Calculated properties

Within PBEsol+DMFT, Ni$_{\mathrm{Cu}}$ in chalcopyrite CuAlSe$_2$ (doped with 25% nickel) is found to have a largest screened d-shell local moment in the paramagnetic phase of 0.954 μB and a largest unscreened (instantaneous) d-shell local moment of 1.033 μB. Within PBEsol+DMFT, the (10$\bar{1}$0) surface plane of HfNiGe [P6$_3$mc] (t$_{film}$ = 3.5 Å) is found to have a largest screened d-shell local moment in the paramagnetic phase of 0.164 μB, a largest unscreened (instantaneous) d-shell local moment of 1.016 μB and a mass enhancement m*/m of 1.233. Au substituting for Co (next to 6 Co and 6 Ru) in Ru2IrCo2 [R3m] (25% Au) was studied in PBEsol+DMFT, where its largest screened d-shell local moment in the paramagnetic phase equals 0.605 μB and its largest unscreened (instantaneous) d-shell local moment equals 1.623 μB. Within PBEsol+DMFT, CrTi3TaC5 [R3m] is found to have a largest screened d-shell local moment in the paramagnetic phase of 1.061 μB and a largest unscreened (instantaneous) d-shell local moment of 2.122 μB. Al$_{\mathrm{Ni}}$ (site 5 of 6) in Co$_5$Pt$_3$Ni$_6$ [P3m1] (doped with 16.7% aluminum) was studied in PBEsol+DMFT, where its largest screened d-shell local moment in the paramagnetic phase equals 1.362 μB and its largest unscreened (instantaneous) d-shell local moment equals 1.808 μB. Ti3Rh2Au [P4/mmm] was studied in PBEsol+DMFT, where its largest screened d-shell local moment in the paramagnetic phase equals 0.371 μB and its largest unscreened (instantaneous) d-shell local moment equals 1.660 μB. Va$_{\mathrm{Mn}}^{0}$ in Mn$_2$Au$_9$Ag [P4/mmm] (calculated in a cell of 24 atoms) was studied in PBEsol+DMFT (remark: not the ground state), where its largest screened d-shell local moment in the paramagnetic phase equals 4.124 μB and its largest unscreened (instantaneous) d-shell local moment equals 4.189 μB. Within PBEsol+DMFT, SrNi$_4$P$_2$ [P4$_2$/mnm] is found to have a largest screened d-shell local moment in the paramagnetic phase of 0.106 μB, a largest unscreened (instantaneous) d-shell local moment of 1.001 μB and a mass enhancement m*/m of 1.445. Within PBEsol+DMFT, Co2Se3 [R-3c] is found to have a largest screened d-shell local moment in the paramagnetic phase of 0.134 μB, a largest unscreened (instantaneous) d-shell local moment of 1.362 μB and a mass enhancement m*/m of 1.303. Hf$_2$NiAl$_3$ [R$\bar{3}$m] was studied in PBEsol+DMFT, where its largest screened d-shell local moment in the paramagnetic phase equals 0.081 μB and its largest unscreened (instantaneous) d-shell local moment equals 1.020 μB. Within PBEsol+DMFT, Ag substituting for In (site 2 of 3) in La2RhIn8 [P4/mmm] (12.5% Ag) is found to have a largest screened d-shell local moment in the paramagnetic phase of 0.040 μB and a largest unscreened (instantaneous) d-shell local moment of 1.131 μB. Within PBEsol+DMFT, a neutral Sb interstitial in Co2Sb3 [R-3c] (30-atom cell) is found to have a largest screened d-shell local moment in the paramagnetic phase of 0.159 μB and a largest unscreened (instantaneous) d-shell local moment of 1.347 μB. Within PBEsol+DMFT, Zn$_{\mathrm{Ni}}$ in PtNiCu$_2$ [I4/mmm] (1/8 substitution) is found to have a largest screened d-shell local moment in the paramagnetic phase of 0.416 μB and a largest unscreened (instantaneous) d-shell local moment of 1.019 μB. WRu$_2$Zn [Fm$\bar{3}$m] was studied in PBEsol+DMFT, where its largest screened d-shell local moment in the paramagnetic phase equals 0.027 μB and its largest unscreened (instantaneous) d-shell local moment equals 1.463 μB. Within PBEsol+DMFT, CrRh$_2$Co [I4/mmm] is found to have a largest screened d-shell local moment in the paramagnetic phase of 1.467 μB and a largest unscreened (instantaneous) d-shell local moment of 2.576 μB. Within PBEsol+DMFT, NiAs-type TiS is found to have a largest screened d-shell local moment in the paramagnetic phase of 0.205 μB and a largest unscreened (instantaneous) d-shell local moment of 1.621 μB. Within PBEsol+DMFT, Fe$_4$Rh$_5$Zn [P4/mmm] is found to have a largest screened d-shell local moment in the paramagnetic phase of 2.865 μB and a largest unscreened (instantaneous) d-shell local moment of 3.019 μB. Within PBEsol+DMFT, the (001) surface plane of Hf$_4$TiC$_2$N$_3$ [Immm] (t$_{film}$ = 7.9 Å) is found to have a largest screened d-shell local moment in the paramagnetic phase of 0.126 μB, a largest unscreened (instantaneous) d-shell local moment of 1.438 μB and a mass enhancement m*/m of 1.064. Within PBEsol+DMFT, the (100) surface plane of Mg$_4$MnSTe$_4$ [I$\bar{4}$] (t$_{film}$ = 9.8 Å) is found to have a largest screened d-shell local moment in the paramagnetic phase of 4.766 μB and a largest unscreened (instantaneous) d-shell local moment of 4.792 μB. The (10$\bar{1}$0) surface plane of MgZn2-type TiZn$_2$ (t$_{film}$ = 8.6 Å) was studied in PBEsol+DMFT, where its largest screened d-shell local moment in the paramagnetic phase equals 0.934 μB, its largest unscreened (instantaneous) d-shell local moment equals 1.942 μB and its mass enhancement m*/m equals 1.714. A neutral Cr vacancy in Ti3CrN4 [R-3m] (32-atom cell) was studied in PBEsol+DMFT, where its largest screened d-shell local moment in the paramagnetic phase equals 1.874 μB and its largest unscreened (instantaneous) d-shell local moment equals 2.428 μB. Within PBEsol+DMFT, the (001) surface plane of LaFeF$_6$ [Fm$\bar{3}$m] (t$_{film}$ = 8.5 Å) is found to have a largest screened d-shell local moment in the paramagnetic phase of 4.807 μB and a largest unscreened (instantaneous) d-shell local moment of 4.824 μB. Within PBEsol+DMFT, MnIr$_4$Ga$_3$ [I4/mmm] is found to have a largest screened d-shell local moment in the paramagnetic phase of 3.824 μB and a largest unscreened (instantaneous) d-shell local moment of 3.944 μB. Within PBEsol+DMFT, Fe$_7$Rh [Im$\bar{3}$m] is found to have a largest screened d-shell local moment in the paramagnetic phase of 2.302 μB and a largest unscreened (instantaneous) d-shell local moment of 2.621 μB. The (001) surface plane of CaCuO$_2$ [Cmcm] (t$_{film}$ = 3.8 Å) was studied in PBEsol+DMFT, where its largest screened d-shell local moment in the paramagnetic phase equals 0.800 μB and its largest unscreened (instantaneous) d-shell local moment equals 0.928 μB. Al$_{\mathrm{Ag}}^{0}$ (next to 2 Ag, 5 Al and 5 Co) in Co$_3$Ag$_2$Al$_3$ [C2] (calculated in a cell of 32 atoms) was studied in PBEsol+DMFT, where its largest screened d-shell local moment in the paramagnetic phase equals 1.002 μB and its largest unscreened (instantaneous) d-shell local moment equals 1.594 μB. TiMo$_2$CrN$_4$ [Cm] was studied in PBEsol+DMFT, where its largest screened d-shell local moment in the paramagnetic phase equals 1.226 μB and its largest unscreened (instantaneous) d-shell local moment equals 2.167 μB. Within PBEsol+DMFT, Ta substituting for Hf (6-fold site) in Hf2Rh [Fd-3m] (1 in 16) is found to have a largest screened d-shell local moment in the paramagnetic phase of 0.058 μB and a largest unscreened (instantaneous) d-shell local moment of 1.248 μB. The (11$\bar{2}$0) surface plane of RbCrSe$_2$ [R3m] (t$_{film}$ = 3.8 Å) was studied in PBEsol+DMFT, where its largest screened d-shell local moment in the paramagnetic phase equals 3.175 μB and its largest unscreened (instantaneous) d-shell local moment equals 3.429 μB. Within PBEsol+DMFT, C$_{\mathrm{O}}$ in NiTeO$_2$ [R$\bar{3}$m] (1/16 substitution) is found to have a largest screened d-shell local moment in the paramagnetic phase of 1.855 μB and a largest unscreened (instantaneous) d-shell local moment of 1.896 μB. The (100) surface plane of FeSeO$_4$ [Pmn2$_1$] (t$_{film}$ = 11.9 Å) was studied in PBEsol+DMFT (remark: not the ground state), where its largest screened d-shell local moment in the paramagnetic phase equals 3.878 μB and its largest unscreened (instantaneous) d-shell local moment equals 3.895 μB. Ti$_4$Ta$_3$VN$_4$ [I4mm] was studied in PBEsol+DMFT, where its largest screened d-shell local moment in the paramagnetic phase equals 0.456 μB, its largest unscreened (instantaneous) d-shell local moment equals 1.957 μB and its mass enhancement m*/m equals 1.205.